Simulation summary

## SnSb4Se7 (No. 164)
rev-vdW-DF2 results
elastic constant C44: 30.10 GPa
Poisson's ratio (Hill average): 0.241

## ordered Mg0.5Hg0.5Se (No. 160)
DFT (PBEsol) results
remark: doubtful: the gap is so narrow that the bands may be inverted
electron effective mass: 0.03 electron masses

## Cs2YScO4 (No. 164)
DFT-LDA results
computed band gap: 2.53 eV

## CoAgAl2 (No. 225), P = 7.5 GPa
DFT (PBEsol) results
volume: 12.9 Å³ per atom

## In6N4PAs (P3m1), -2% biaxial strain in the (0001) plane
r2SCAN meta-GGA results
remark: doubtful
energy relative to the unstrained cell: 9.390 meV/atom

## Nb6GaCo (No. 200)
PBEsol+SOC results
computed band gap: 0.00 eV

## TaMoCN (No. 156), under biaxial strain of -1% in the (0001) plane
r2SCAN meta-GGA results
volume: 10.6 Å³ per atom

## Ni2TeSe6 (No. 162)
AM05 results
density of states within about 0.2 eV of the Fermi level: 0.523 states/eV per atom

## Ga2Hf2O7 (C2/m)
r2SCAN meta-GGA results
volume: 12.4 Å³ per atom

## Mg2SnSiN4 (I-42m)
HSE06 hybrid DFT results
onset of strong absorption (10 per μm): 4.734 eV
reflectance at 589 nm: 13.38 %
refractive index at 589 nm: 2.153
extinction coefficient at 589 nm: 0.000
refractive index at 193 nm: 2.444
extinction coefficient at 193 nm: 1.050

## ordered Hg0.375Zn0.625S0.875Se0.125 (No. 156)
HSE06 hybrid DFT results
lattice constant a: 3.978 Å
lattice constant c: 26.32 Å
density: 5.673 g/cm³
mean distance to the nearest neighbour: 2.407 Å

## NbMo2SiC4 (P3m1), P3m1 order with 30% unlike pairs
r2SCAN meta-GGA results
formation energy: 0.19 eV per atom

## NaLi2YP2 (P-3m1)
DFT (PBEsol) results
formation energy: -0.93 eV per atom

## ordered SnMgTe0.75Se1.25 (No. 35)
DFT-LDA results
electron effective mass: 0.28 electron masses

## Lu2IrCo (No. 123)
DFT (PBEsol) results
density: 14.23 g/cm³
mean distance to the nearest neighbour: 2.835 Å
lattice constant a: 4.644 Å
lattice constant c: 3.253 Å
mean distance from the Lu site to its 8 nearest neighbours: 2.835 Å

## C18H10F3NO6S4 (No. 2), P = 3 GPa
rVV10 results
longest distance from O to its first shell of neighbours: 1.464 Å
change in volume: -12.43 %